Calculated properties

Formula & System & Functional & Remark & log10 of the surface reaction rate constant relative to the adsorbed state, k in s⁻¹, T = 250 °C \\
\hline
amorphous Si3N4 with 4.3 NH2 and 4.3 NH per nm² & reaction Mo(CO)6 → Mo(CO)5* + CO at a full inhibitor layer of acetic acid (bound by AcOH + NH2* → C2H3O2* + NH3; 4.3 per nm²), 1.16 nm² cell, gas at 10 Pa & transition-state theory on rev-vdW-DF2//r²SCAN+rVV10 & not checked against measurements; its edge-sharing tetrahedra may be unusually reactive; one patch of a glass that a learned potential made; the slab has a lower form; with estimated vibrations & -7.6 \\
amorphous SiO2 with 4.1 OH per nm² & reaction [C11H19O2]* + Ru(EtCp)2 → EtCp* + [C11H19O2]Ru(EtCp)* (Ru(EtCp)2 = bis(ethylcyclopentadienyl)ruthenium) at a full inhibitor layer of 2,2,6,6-tetramethyl-3,5-heptanedione (enol) (bound by Hthd + OH* → C11H19O2* + H2O; 1.4 per nm²), less one molecule per cell,, 1.45 nm² cell, gas at 10 Pa & transition-state theory on rev-vdW-DF2//r²SCAN+rVV10 & not checked against measurements; from a constrained structure, not a true saddle; one patch of a glass that a learned potential made; the slab has a lower form; with estimated vibrations & -47.8 \\
bare TiN(100) slab & reaction IMe → C5H7N2* + H* (by C-H scission, with the H going to the surface's N; IMe = 1,3-dimethylimidazol-2-ylidene), 1.16 nm² slab cell, gas phase at 10 Pa & transition-state theory on optB88-vdW//r²SCAN+rVV10 & r2SCAN+rVV10 missed its lab check on sticking probabilities; with estimated vibrations & 2.9 \\
bare (0001) face of ruthenium & reaction [C2H2N3]H* + Ru(EtCp)2 → [C2H2N3]Ru(EtCp)* + EtCpH (Ru(EtCp)2 = bis(ethylcyclopentadienyl)ruthenium) at a full inhibitor layer of 1,2,4-triazole (bound by triazole → C2H3N3*; 3.8 per nm²), 1.57 nm² slab cell, gas phase at 10 Pa & transition-state theory on rev-vdW-DF2//r²SCAN+rVV10 & not checked against measurements; with estimated vibrations & -8.3 \\